Computed values

Mg3ZnSn2O8 (Imm2, orthorhombic), V_{Mg}^{×} center (6-fold site), simulation box of 28 atoms | HSE06 | calculated energy separation between the highest filled and lowest empty states 1.546 eV | net spin magnetization integrated over the cell 2 μB | maximum spin magnetic moment on a single atom 0.451 μB
Ir3Ga2Al (P4/mmm, tetragonal), (101) face, 8.6 Å thick film | r2SCAN+SOC | mean density of states in a window of roughly ±0.2 eV centred on E_F 0.289 states/eV per atom